{"compound": "CsPH", "space_group": "No. 1", "method": "SevenNet-0 (machine-learned potential)", "remark": "doubtful: it relaxed to a cell whose proportions differ from the given one's by over 8%", "lowest optical phonon at the zone centre (negative if imaginary) [cm⁻¹]": 37.28}
{"compound": "Cs5AgAs2", "space_group": "R-3m", "method": "DFT-r2SCAN", "lowest optical phonon at the zone centre (negative if imaginary) [cm⁻¹]": 28.37}
{"compound": "Mo3Ir4Co", "space_group": "No. 35", "method": "DFT-PBEsol", "lowest optical phonon at the zone centre (negative if imaginary) [cm⁻¹]": 91.03}
{"compound": "Au2Al3", "space_group": "No. 164", "method": "PET-OMAD-S (machine-learned potential)", "lowest optical phonon at the zone centre (negative if imaginary) [cm⁻¹]": 33.97}
{"compound": "PbCa2CuSi2O8", "space_group": "No. 164", "method": "MACE-MPA-0 (machine-learned potential)", "lowest optical phonon at the zone centre (negative if imaginary) [cm⁻¹]": -161.1}
{"compound": "RbCoO2", "space_group": "No. 194", "method": "PET-OMat-S (machine-learned potential)", "lowest optical phonon at the zone centre (negative if imaginary) [cm⁻¹]": 71.72}
{"compound": "Li5PO", "space_group": "No. 123", "method": "DFT-PBEsol", "lowest optical phonon at the zone centre (negative if imaginary) [cm⁻¹]": 133.0}
{"compound": "Y2Hf2Co3", "space_group": "No. 166", "method": "SevenNet-0 (machine-learned potential)", "remark": "doubtful: it relaxed to a cell whose proportions differ from the given one's by over 8%", "lowest optical phonon at the zone centre (negative if imaginary) [cm⁻¹]": 73.53}
{"compound": "MgZrCo2", "space_group": "No. 225", "method": "EAM (force field)", "lowest optical phonon at the zone centre (negative if imaginary) [cm⁻¹]": 170.2}
{"compound": "Nb8CuNi3", "space_group": "No. 12", "method": "MACE-MPA-0 (machine-learned potential)", "lowest optical phonon at the zone centre (negative if imaginary) [cm⁻¹]": 72.68}
{"compound": "ordered Sn3.5Si2.5C", "space_group": "No. 160", "method": "PET-OMAD-S (machine-learned potential)", "lowest optical phonon at the zone centre (negative if imaginary) [cm⁻¹]": 21.11}
{"compound": "Ag3BiO6", "space_group": "No. 65", "method": "SevenNet-l3i5 (machine-learned potential)", "lowest optical phonon at the zone centre (negative if imaginary) [cm⁻¹]": -225.9}
{"compound": "LaRh2Ga2", "space_group": "No. 129", "method": "DFT-PBEsol", "lowest optical phonon at the zone centre (negative if imaginary) [cm⁻¹]": 45.49}
{"compound": "Pd2NiSn", "space_group": "No. 123", "method": "PET-OMat-S (machine-learned potential)", "lowest optical phonon at the zone centre (negative if imaginary) [cm⁻¹]": 104.1}
{"compound": "InGaSSe", "space_group": "P63mc", "method": "MACE-MPA-0+D3(BJ) (machine-learned potential)", "lowest optical phonon at the zone centre (negative if imaginary) [cm⁻¹]": 20.20}
{"compound": "carbon dioxide", "space_group": "No. 64", "system": "at a pressure of 1 GPa", "method": "DFT (LDA)", "lowest optical phonon at the zone centre (negative if imaginary) [cm⁻¹]": 96.21}